| Crystal | Symmetry | Theory | Energy relative to the Pna21 structure [meV/atom] |
|---|---|---|---|
| ilmenite TiCdO<sub>3</sub> | - | r²SCAN | -23.30 |
| MgZnO2 | P3m1 | r²SCAN | 1.73 |